First-principles data

## amorphous In-Ga-Zn-O (In:Ga:Zn = 2:1:1), In atom (neighbours O at 2.12, 2.14, 2.15, 2.26 and 2.29 Å; H at 1.87 Å; nearest metal Zn at 2.86 Å; 1.87 Å from the defect) at an O vacancy holding one H (charge -1; as H on metal; the missing O was bonded to 3 In and 1 Zn; nearest metals In at 1.8 Å, In at 2.1 Å, Zn at 2.2 Å, In at 2.3 Å and Ga at 3.2 Å)
r2SCAN ΔSCF results
remark: not checked against measurements; a learned potential made the glass; it may ionize in a larger cell; metals trap two of the electrons, and in HSE06 such forms are almost never as stable as charge +1; without the cell's charged background, about 0.2 eV higher per unit of positive charge
core-level In 3d binding-energy shift (relative to its element's mean in the defect-free film): -0.57 eV

## amorphous ternary oxide containing indium and zinc in a mole ratio of 1 to 3, In atom (with a share of the trapped electrons; neighbours O at 2.09, 2.14, 2.15 and 2.23 Å; nearest metal Zn at 2.81 Å; 1.99 Å from the defect) at an O vacancy with one H 2.1 Å away (charge -1; as H on metal; the missing O was bonded to 2 In and 2 Zn; the metals nearest to the vacant site are Zn at 1.7 Å, In at 2.0 Å, Zn at 2.3 Å, In at 2.6 Å and Zn at 2.6 Å)
HSE06 ΔSCF on r2SCAN geometries results
remark: not checked against measurements; a learned potential made the glass; it may ionize in a larger cell; metals trap two of the electrons, and in HSE06 such forms are almost never as stable as charge +1; without the cell's charged background, about 0.2 eV higher per unit of positive charge
core-level In 3d binding-energy shift (relative to its element's mean in the defect-free film): -0.52 eV

## amorphous In-Ga-Zn-O (In:Ga:Zn = 4:1:1), In atom (with a share of the trapped electrons; neighbours O at 2.10, 2.19, 2.21, 2.34 and 2.50 Å; nearest metal In at 2.74 Å; 2.72 Å from the defect) at interstitial H (charge -1; as a hydroxyl; nearest metals In at 2.6 Å, In at 2.7 Å, In at 2.7 Å, In at 3.0 Å and In at 3.1 Å)
r2SCAN ΔSCF results
remark: not checked against measurements; a learned potential made the glass; it may ionize in a larger cell; metals trap two of the electrons, and in HSE06 such forms are almost never as stable as charge +1; without the cell's charged background, about 0.2 eV higher per unit of positive charge
core-level In 3d binding-energy shift (relative to its element's mean in the defect-free film): -0.40 eV

## amorphous In-Ga-Zn oxide (In:Ga:Zn = 2:1:3), In atom (with a share of the trapped electrons; neighbours O at 2.17, 2.21 and 2.23 Å; nearest metal Zn at 2.85 Å; 1.56 Å from the defect) at an O vacancy holding one H (charge -1; as H on metal; the missing O was bonded to 1 In and 3 Zn; nearest metals In at 1.6 Å, Zn at 2.0 Å, Zn at 2.0 Å, Zn at 2.2 Å and Zn at 3.1 Å)
LAK ΔSCF on r2SCAN geometries results
remark: not checked against measurements; a learned potential made the glass; it may ionize in a larger cell; metals trap two of the electrons, and in HSE06 such forms are almost never as stable as charge +1; without the cell's charged background, about 0.2 eV higher per unit of positive charge
core-level In 3d binding-energy shift (relative to its element's mean in the defect-free film): -0.15 eV

## amorphous In-Ga-Zn oxide (In:Ga:Zn = 10:1:1), In atom (with a share of the trapped electrons; neighbours O at 2.16, 2.19, 2.22 and 2.28 Å; nearest metal In at 2.95 Å; 2.94 Å from the defect) at interstitial H (charge -1; as a hydroxyl; nearest metals In at 2.4 Å, In at 2.5 Å, In at 2.7 Å, In at 2.9 Å and Ga at 3.2 Å)
r2SCAN ΔSCF results
remark: not checked against measurements; a learned potential made the glass; it may ionize in a larger cell; metals trap two of the electrons, and in HSE06 such forms are almost never as stable as charge +1; includes a lasting rearrangement of the glass; without the cell's charged background, about 0.2 eV higher per unit of positive charge
core-level In 3d binding-energy shift (relative to its element's mean in the defect-free film): -0.44 eV

## amorphous SiO2 on an amorphous InGaZnO4 substrate (structural model 2), In atom (bonded to 6 O at 2.07 to 2.38 Å; 3.4 Å from the defect's centre; 0.1 Å into the amorphous InGaZnO4 from the interface) at an O vacancy with added H and F (charge +2; 0.9 Å into the amorphous InGaZnO4 from the interface) in a stack
PBEsol ΔSCF on HSE06 geometries results
remark: atoms' shifts narrowly missed their lab check; one small model of the interface
core-level In 3d binding-energy shift (relative to the same atom without the defect): 0.52 eV
initial-state part of the In 3d shift (relative to the same atom without the defect): 0.59 eV
final-state (screening) part of the In 3d shift (relative to the same atom without the defect): -0.07 eV

## amorphous In-Ga oxide (In:Ga = 1:2), In atom (with a share of the trapped electrons; neighbours O at 2.18, 2.20, 2.35 and 2.49 Å; nearest metal In at 2.78 Å; 4.08 Å from the defect) at interstitial H (charge -1; as a hydroxyl; nearest metals Ga at 2.3 Å, Ga at 2.5 Å, Ga at 2.5 Å, Ga at 2.6 Å and In at 3.0 Å)
r2SCAN ΔSCF results
remark: not checked against measurements; a learned potential made the glass; metals trap two of the electrons, and in HSE06 such forms are almost never as stable as charge +1; includes a lasting rearrangement of the glass; without the cell's charged background, about 0.2 eV higher per unit of positive charge
core-level In 3d binding-energy shift (relative to its element's mean in the defect-free film): -0.52 eV

## InGaZnO4 (amorphous, quench rate = 270 K/ps), metal atom (of those within 4 Å) whose 1s level changes most at interstitial H (charge +1)
r2SCAN ΔSCF results
remark: not checked against measurements; a learned potential made the glass; without the cell's charged background, about 0.2 eV higher per unit of positive charge; most sites include a lasting rearrangement of the glass
core-level In 3d binding-energy shift (relative to its element's mean in the defect-free film, mean over 9 sites where that is In): 0.28 eV
core-level In 3d binding-energy shift (relative to its element's mean in the defect-free film, lowest of 9 sites where that is In): -0.03 eV
core-level In 3d binding-energy shift (relative to its element's mean in the defect-free film, highest of 9 sites where that is In): 0.75 eV
core-level In 3d binding-energy shift (relative to its element's mean in the defect-free film, mean over the 4 sites where it's bonded to 5 O): 0.40 eV

## amorphous In-Ga-Zn-O (In:Ga:Zn = 1:3:6), metal with a share of the trapped electrons at interstitial H (charge -1; with two electrons trapped on metals)
r2SCAN ΔSCF results
remark: not checked against measurements; a learned potential made the glass; without the cell's charged background, about 0.2 eV higher per unit of positive charge; some sites may ionize in a larger cell; most sites include a lasting rearrangement of the glass; most sites are probably less stable than at charge +1
core-level In 3d binding-energy shift (relative to its element's mean in the defect-free film, mean over 17 sites where that is In): -0.41 eV
core-level In 3d binding-energy shift (relative to its element's mean in the defect-free film, lowest of 17 sites where that is In): -1.02 eV
core-level In 3d binding-energy shift (relative to its element's mean in the defect-free film, highest of 17 sites where that is In): -0.02 eV
core-level In 3d binding-energy shift (relative to its element's mean in the defect-free film, mean over the 6 sites where it's bonded to 3 O): -0.21 eV
core-level In 3d binding-energy shift (relative to its element's mean in the defect-free film, mean over the 10 sites where it's bonded to 4 O): -0.53 eV
core-level Zn 2p binding-energy shift (relative to its element's mean in the defect-free film, mean over 29 sites where that is Zn): -0.10 eV

## amorphous In-Ga-Zn-O (In:Ga:Zn = 1:1:2), In atom (with a share of the trapped electrons; neighbours O at 2.14, 2.20 and 2.21 Å; nearest metal Zn at 2.57 Å; 1.72 Å from the defect) at an O vacancy holding one H (charge -1; as H on metal; the missing O was bonded to 1 In, 1 Ga and 2 Zn; nearest metals In at 1.7 Å, Zn at 2.1 Å, Zn at 2.2 Å, Ga at 2.6 Å and Ga at 3.5 Å)
HSE06 ΔSCF on r2SCAN geometries results
remark: not checked against measurements; a learned potential made the glass; metals trap two of the electrons, and in HSE06 such forms are almost never as stable as charge +1; without the cell's charged background, about 0.2 eV higher per unit of positive charge
core-level In 3d binding-energy shift (relative to its element's mean in the defect-free film): -0.14 eV

## amorphous ternary oxide containing indium and gallium in a mole ratio of 2 to 1, In atom (neighbours O at 2.10, 2.14, 2.16, 2.16, 2.18 and 2.24 Å; nearest metal Ga at 3.07 Å), defect-free, melt-quenched sample 3
LAK ΔSCF on r2SCAN geometries results
remark: not checked against measurements; a learned potential made the glass
core-level In 3d binding-energy shift (relative to its element's mean in the defect-free film): -0.36 eV

## amorphous In-Ga-Zn-O (In:Ga:Zn = 3:1:1), In atom (neighbours O at 2.05, 2.09, 2.15 and 2.18 Å; H at 1.81 Å; nearest metal Zn at 3.08 Å; 1.81 Å from the defect) at interstitial H (charge -1; as H on metal; nearest metals In at 1.8 Å, In at 1.9 Å, In at 3.1 Å, In at 3.3 Å and Ga at 3.4 Å)
r2SCAN ΔSCF results
remark: not checked against measurements; a learned potential made the glass; usually not the lowest form at this charge; without the cell's charged background, about 0.2 eV higher per unit of positive charge
core-level In 3d binding-energy shift (relative to its element's mean in the defect-free film): -0.31 eV

## amorphous In-Ga-Zn-O (In:Ga:Zn = 2:3:1), In atom (neighbours O at 2.00, 2.04, 2.08 and 2.12 Å; nearest metal Zn at 2.93 Å; 2.39 Å from the defect) at an O vacancy (charge +2; the missing O was bonded to 3 In and 1 Ga; nearest metals In at 2.4 Å, In at 2.4 Å, In at 2.5 Å, Ga at 2.6 Å and Ga at 2.6 Å)
HSE06 ΔSCF on r2SCAN geometries results
remark: not checked against measurements; a learned potential made the glass; includes a lasting rearrangement of the glass; without the cell's charged background, about 0.2 eV higher per unit of positive charge
core-level In 3d binding-energy shift (relative to its element's mean in the defect-free film): 0.34 eV

## amorphous ternary oxide containing indium and zinc in a mole ratio of 2 to 1, In atom (with a share of the trapped electrons; neighbours O at 2.12, 2.19, 2.19, 2.32 and 2.34 Å; nearest metal In at 2.87 Å; 2.07 Å from the defect) at an O vacancy holding one H (charge -1; as H on metal; the missing O was bonded to 3 In; nearest metals In at 1.8 Å, In at 2.1 Å, In at 2.7 Å, In at 3.5 Å and In at 3.6 Å)
HSE06 ΔSCF on r2SCAN geometries results
remark: not checked against measurements; a learned potential made the glass; it may ionize in a larger cell; metals trap two of the electrons, and in HSE06 such forms are almost never as stable as charge +1; without the cell's charged background, about 0.2 eV higher per unit of positive charge
core-level In 3d binding-energy shift (relative to its element's mean in the defect-free film): -0.81 eV

## amorphous In-Ga-Zn-O (In:Ga:Zn = 2:1:2), In atom (with a share of the trapped electrons; neighbours O at 2.12, 2.22 and 2.29 Å; nearest metal Ga at 2.73 Å; 1.62 Å from the defect) at an O vacancy holding one H (charge -1; as H on metal; the missing O was bonded to 2 In and 1 Ga; nearest metals Ga at 1.6 Å, In at 1.6 Å, In at 2.8 Å, Ga at 3.2 Å and Zn at 3.5 Å)
r2SCAN ΔSCF results
remark: not checked against measurements; a learned potential made the glass; it may ionize in a larger cell; metals trap two of the electrons, and in HSE06 such forms are almost never as stable as charge +1; without the cell's charged background, about 0.2 eV higher per unit of positive charge
core-level In 3d binding-energy shift (relative to its element's mean in the defect-free film): -0.28 eV

## zinc-blende InP (F-43m), Cd on In's site next to a vacancy of P, charge +2, atom: In with 3 P at 2.49 to 2.50 Å, 3.1 Å from the defect
PBEsol ΔSCF on r2SCAN geometries results
remark: such values missed their lab check, which had only other elements; one k-point can split like atoms by about 0.3 eV
core-level In 3d binding-energy shift (relative to the perfect crystal): 0.95 eV